First-principles data

We ran HSE06 on the (100) facet of FeB (iron monoboride) (Cmcm, no. 63) (t_film = 8.5 Å) and found that its net magnetic moment is 1.2 μB/atom.
When the (112̄0) facet of ordered In₀.₇₅Ga₀.₂₅P₀.₂₅As₀.₇₅ (P3m1, no. 156) (t_film = 8.4 Å) is calculated with PBEsol, the surface energy is 0.5 J/m2.